First-principles data

Formula & Symmetry & Method & Remark & Result \\
\hline
BaHgF4 & R-3m & GGA-PBEsol & doubtful & lattice constant c 19.99 Å \\
In$_3$GaP$_4$ & Cmmm & PET-MAD-S 1.6 (machine-learned potential) & - & lowest optical phonon at the zone centre (negative if imaginary) -49.75 cm⁻¹ \\